Computed values

Within HSE06 hybrid DFT, the (110) surface of ZrTa2NbN4 (P4mm) (4.4 Å film) is found to have a mean density of states in a window of roughly ±0.2 eV centred on EF of 0.339 states/eV per atom.